Simulation summary

[DFT (r2SCAN)] AgCuB₂Se₄ [No. 82]: density = 5.85 g/cm3
[DFT (r2SCAN)] ordered TbSe₀.₅S₁.₅ [No. 9]: density = 6.45 g/cm3, DOS(EF) = 0.015 per eV per atom
[DFT (r2SCAN)] chromium(III) selenide (Cr₂Se₃) [No. 167]: density = 5.65 g/cm3, E_hull (compound itself excluded from the hull) = 17 meV/atom, cohesive energy = 3.73 eV per atom; vs experimental value: Cr2Se3 (M (monoclinic, I2/m), C2/m): density = 5.8 g/cm³; Cr2Se3 (phase not stated): cohesive energy = 3.47 eV per atom (heats of formation)
[r²SCAN+rVV10] KTlO₂ [No. 166]: density = 7.39 g/cm3, E_hull (compound itself excluded from the hull) = -149 meV/atom, cohesive energy = 3.47 eV per atom
[r²SCAN+rVV10] CuRhSe₂ [No. 164]: density = 7.95 g/cm3, E_hull (compound itself excluded from the hull) = 101 meV/atom, cohesive energy = 4.16 eV per atom
[DFT (r2SCAN)] YPt₂Si [No. 63]: density = 11.38 g/cm3, E_hull (compound itself excluded from the hull) = 27 meV/atom, cohesive energy = 6.25 eV per atom, DOS(EF) = 0.64 per eV per atom
[DFT (r2SCAN)] Sr2CrO3 [Immm]: density = 5.16 g/cm3, cohesive energy = 5.29 eV per atom
[DFT (r2SCAN)] MgTi2H6 [Immm]: density = 3.08 g/cm3, E_hull (compound itself excluded from the hull) = 32 meV/atom, cohesive energy = 3.21 eV per atom, DOS(EF) = 0.21 per eV per atom
[DFT (PBE)] Hf₄Co₇Ge₆ [No. 229]: density = 10.74 g/cm3, E_hull (compound itself excluded from the hull) = -55 meV/atom, cohesive energy = 5.47 eV per atom, DOS(EF) = 0.50 per eV per atom
[DFT (r2SCAN)] VWO₄ [No. 12]: density = 7.82 g/cm3, E_hull (compound itself excluded from the hull) = -13 meV/atom, cohesive energy = 6.44 eV per atom, DOS(EF) = 0.19 per eV per atom
[r²SCAN+rVV10] FrAlHBr₃ [No. 62]: density = 3.97 g/cm3, E_hull (compound itself excluded from the hull) = 20 meV/atom
[r²SCAN+rVV10] Ba₃Ag₂AuP₃ [No. 63]: density = 6.62 g/cm3, E_hull (compound itself excluded from the hull) = 3 meV/atom, cohesive energy = 3.99 eV per atom
[r²SCAN+rVV10] AgAu₂I₃ [No. 36]: density = 7.52 g/cm3, E_hull (compound itself excluded from the hull) = 85 meV/atom, cohesive energy = 2.56 eV per atom
[r²SCAN+rVV10] LiAlTe2 [P41212]: density = 3.90 g/cm3, E_hull (compound itself excluded from the hull) = 47 meV/atom, cohesive energy = 3.37 eV per atom
[DFT (r2SCAN)] Ba₂Cu₆S₅ [No. 115]: density = 4.98 g/cm3, cohesive energy = 4.03 eV per atom, DOS(EF) = 0.054 per eV per atom
[DFT (r2SCAN)] RhNbO₄ [No. 4]: density = 6.41 g/cm3, E_hull (compound itself excluded from the hull) = 9 meV/atom, cohesive energy = 5.93 eV per atom
[DFT (PBE)] LaIrIn2 [Cmcm]: density = 9.79 g/cm3, E_hull (compound itself excluded from the hull) = -19 meV/atom, cohesive energy = 4.62 eV per atom, DOS(EF) = 0.53 per eV per atom
[DFT-LDA] Mn₂Be₃Ga [No. 166]: density = 6.16 g/cm3, DOS(EF) = 0.42 per eV per atom
[DFT (r2SCAN)] Cs₄CaCdO₄ [No. 18]: density = 5.10 g/cm3, cohesive energy = 3.28 eV per atom
[r²SCAN+rVV10] Ca₂ZrN₂ [No. 166]: density = 3.84 g/cm3, E_hull (compound itself excluded from the hull) = 62 meV/atom, cohesive energy = 5.41 eV per atom, DOS(EF) = 0.33 per eV per atom
[DFT (PBE)] La₅Sn₃ [No. 140]: density = 6.67 g/cm3, E_hull (compound itself excluded from the hull) = -14 meV/atom, cohesive energy = 4.54 eV per atom, DOS(EF) = 1.37 per eV per atom
[DFT (r2SCAN)] ScPd2Si2 [I4/mmm]: density = 6.52 g/cm3, E_hull (compound itself excluded from the hull) = -12 meV/atom, cohesive energy = 5.16 eV per atom, DOS(EF) = 0.51 per eV per atom
[r²SCAN+rVV10] SrCa₂Cl₆ [No. 15]: density = 2.72 g/cm3, cohesive energy = 4.40 eV per atom
[DFT (r2SCAN)] Y(SeH)Se [P21/m]: density = 4.70 g/cm3, E_hull (compound itself excluded from the hull) = 28 meV/atom, cohesive energy = 4.23 eV per atom